Simulation summary

Q: What does DFT (PBE) give for Cr3Ge in Pm-3n (-2% uniaxial strain along [110])?
A: The volume per atom is 11.9 Å3/atom.

Q: What does rev-vdW-DF2 give for Ge<sub>4</sub>S<sub>2</sub>SeTe in Cm, #8?
A: The volume per atom is 23.6 Å3/atom.

Q: What does r2SCAN meta-GGA give for PtIrSi<sub>2</sub> in Pm, #6?
A: The volume per atom is 14.7 Å3/atom.

Q: What does PET-OMat-S (machine-learned potential) give for Zr<sub>3</sub>Ge<sub>3</sub>N<sub>8</sub> in R3, #146?
A: The volume per atom is 13.8 Å3/atom.

Task: estimate the r2SCAN meta-GGA result for Nb5MoC3As3 in P3m1.
Answer: volume per atom 14.2 Å3/atom

Q: What does GFN1-xTB (tight binding) give for Ga4PAs3 in R3m (+1% biaxial strain in the (0001) plane)?
A: The volume per atom is 23.9 Å3/atom.

Q: What does DFT (PBE) give for Ge<sub>4</sub>Si in Imma, #74 ((010) in-plane biaxial strain of -0.75%)?
A: The volume per atom is 22.9 Å3/atom.

Task: estimate the DFT (PBE) result for olivine-type Mg<sub>2</sub>SnS<sub>4</sub> (+1.2% axial strain in the [010] direction).
Answer: volume per atom 22.4 Å3/atom

Task: estimate the DFT (PBEsol) result for Zr4InAlN2 in P-6m2 (-1% biaxial strain in the (0001) plane).
Answer: volume per atom 16.4 Å3/atom

Task: estimate the PBE+D3 result for Zn<sub>2</sub>As<sub>3</sub>I in C2/c, #15 (-0.75% axial strain in the [010] direction).
Answer: volume per atom 23.7 Å3/atom

Task: estimate the DFT (PBEsol) result for In<sub>2</sub>Au<sub>2</sub>O<sub>3</sub>S<sub>3</sub> in C2, #5 ((100) in-plane biaxial strain of -1%).
Answer: volume per atom 17.4 Å3/atom

Task: estimate the SevenNet-0 (machine-learned potential) result for Cu<sub>2</sub>AsF in P-4m2, #115 (remark: doubtful: it relaxed to a cell whose proportions differ from the given one's by over 8%).
Answer: volume per atom 14.2 Å3/atom